Simulation summary

At the PET-OMat-S (machine-learned potential) level, the (100) surface of VWMoGe6 [Fmm2] (7.0 Å film) shows a surface energy σ of 1.40 J/m².